{"compound": "Cu2Al3", "space_group": "P-3m1", "system": "Al self-interstitial", "method": "r2SCAN", "remark": "not checked against measurements", "migration volume (in the basal plane) [Å³]": 2.0, "Vineyard attempt frequency (in the basal plane) [THz]": 2.9, "magnitude of the saddle's imaginary frequency (in the basal plane) [THz]": 1.7}